DFT results

Calculations on LiSbSe2 (space group Pmmn) with HSEsol (remark: doubtful: it includes the strain energy of another functional's geometry) yield an energy relative to the I41/amd order of 9.444 meV/atom.